Task: estimate the PBEsol ΔSCF on r2SCAN geometries result for a nitrogen-for-oxygen substitution in InGaZnO₄ (P2/m) (Ga and Zn ordered in rows, charge -1, on the O site with 2 Ga at 1.90 Å and 2 Zn at 1.99 to 2.34 Å, atom: Ga with 1 N at 1.87 Å and 4 O at 1.90 to 2.34 Å, 1.9 Å from the defect) (remark: such values missed their lab check, which had only other elements).
Answer: Ga 2p BE shift vs. pristine crystal -0.76 eV